DFT results

t-ZrO2:Fe (P42/nmc) with 18.8% Fe on the cation sublattice and 4.69% charge-compensating V_O on the O sublattice, 0 GPa, Zr26Fe6O61 quasirandom supercell, single configuration by r²SCAN+rVV10 (remark: the tetragonal cell is distorted, and is tetragonal only on average; an electronic state is unsure) → effective coordination number of Fe 4.6, mean bond length of Fe 1.969 Å, effective coordination number of Zr 6.6, mean bond length of Zr 2.144 Å, effective coordination number of O 3.3, mean bond length of O 2.112 Å